With PET-OMat-S+D3(BJ) (machine-learned potential), we obtain for wurtzite ZnTe (P63mc) (-1% uniaxial strain along [0001]) an energy difference ΔE with respect to the unstrained lattice of 0.800 meV per atom and a uniaxial stress (tension positive) of -0.919 GPa.
With PET-OMat-S (machine-learned potential), we obtain for thortveitite-type Mg2As2O7 (C2/m) (+2% uniaxial strain along [100]) an energy difference ΔE with respect to the unstrained lattice of 1.478 meV per atom and a uniaxial stress (tension positive) of 1.946 GPa.
With MACE-MPA-0 (machine-learned potential), we obtain for Ti7V (P-6m2, hexagonal) ((0001) biaxial strain, ε_∥ = +2%, ε_⊥ = 0) an energy difference ΔE with respect to the unstrained lattice of 12.82 meV per atom and a mean in-plane normal stress in the tension-positive convention of 5.879 GPa.
With SevenNet-l3i5 (machine-learned potential), we obtain for a two-dimensional (2D) nanosheet of HfSnS2Se2 (+0.8% in-plane biaxial strain) an energy difference ΔE with respect to the unstrained lattice of 1.106 meV per atom and an average in-plane stress σ_2D (+ tensile, − compressive) of 0.531 N/m.
With MACE-MPA-0 (machine-learned potential), we obtain for WMo7N8 (P2/m, monoclinic) (+1% uniaxial strain parallel to [100]) an energy difference ΔE with respect to the unstrained lattice of 1.617 meV per atom and a uniaxial stress (tension positive) of 5.179 GPa.
Calculations on tetragonal perovskite BaTiO3 (+1.6% uniaxial strain parallel to [001]) with SevenNet-l3i5 (machine-learned potential) yield an energy difference ΔE with respect to the unstrained lattice of 0.603 meV per atom and a uniaxial stress (tension positive) of 0.865 GPa.
Calculations on SnOS (P213, cubic) (+3% uniaxial strain parallel to [110]) with DFT (LDA) yield an energy difference ΔE with respect to the unstrained lattice of 1.972 meV per atom and a uniaxial stress (tension positive) of 1.357 GPa.
With DFT-PBE, we obtain for gamma-CuCl (+1.5% isotropic strain within the (110) plane) an energy difference ΔE with respect to the unstrained lattice of 1.449 meV per atom and a mean in-plane normal stress in the tension-positive convention of 0.888 GPa.
Calculations on Ag (R-3m, rhombohedral) (+1.5% uniaxial strain parallel to [1-100]) with DFT-PBEsol (remark: doubtful) yield an energy difference ΔE with respect to the unstrained lattice of 1.391 meV per atom.
Calculations on Hf3TiS8 (P2/m, monoclinic) ((001) biaxial strain, ε_∥ = +1.5%, ε_⊥ = 0) with PET-OMAD-S+D3(BJ) (machine-learned potential) yield an energy difference ΔE with respect to the unstrained lattice of 4.514 meV per atom and a mean in-plane normal stress in the tension-positive convention of 2.423 GPa.
Calculations on InGa5P5As (P3m1, trigonal) (-1% uniaxial strain parallel to [0001]) with PET-MAD-S 1.6+D3(BJ) (machine-learned potential) yield an energy difference ΔE with respect to the unstrained lattice of 0.963 meV per atom and a uniaxial stress (tension positive) of -1.456 GPa.
With CHGNet 0.3.0+D3(BJ) (machine-learned potential), we obtain for perovskite KNiF3 (+0.8% isotropic strain within the (001) plane) an energy difference ΔE with respect to the unstrained lattice of 0.582 meV per atom and a mean in-plane normal stress in the tension-positive convention of 0.760 GPa.